Simulation summary

tetragonal cadmium indium tin nitride (CdIn<sub>2</sub>SnN<sub>4</sub>) (I-42m) / PET-OMat-S (machine-learned potential) / shear modulus (Hill average): 52.67 GPa / Young's modulus (Hill average): 137.5 GPa / elastic constant C11: 159.0 GPa / elastic constant C12: 97.05 GPa / elastic constant C13: 97.10 GPa / elastic constant C33: 156.8 GPa
monoclinic CdMn<sub>4</sub>Se<sub>4</sub>Te (Cm) / MACE-MPA-0 (machine-learned potential) (remark: not the ground state) / shear modulus (Hill average): 14.16 GPa / Young's modulus (Hill average): 38.26 GPa / Poisson's ratio (Hill average): 0.351 / longitudinal speed of sound in a polycrystal: 3.692 km/s / transverse speed of sound in a polycrystal: 1.770 km/s / elastic Debye temperature: 194.0 K
zinc-blende MgSe / PET-OMAD-S (machine-learned potential) / shear modulus (Hill average): 11.17 GPa / Young's modulus (Hill average): 30.91 GPa / elastic constant C11: 52.23 GPa / elastic constant C12: 40.13 GPa / elastic constant C44: 16.82 GPa / Poisson's ratio (Hill average): 0.383
tetragonal iridium nickel magnesium boride (IrNi<sub>2</sub>MgB) (P4/mmm) / PET-OMat-S (machine-learned potential) / shear modulus (Hill average): 85.20 GPa / Young's modulus (Hill average): 220.1 GPa / elastic constant C11: 321.2 GPa / elastic constant C12: 87.23 GPa / elastic constant C13: 79.72 GPa / elastic constant C33: 467.8 GPa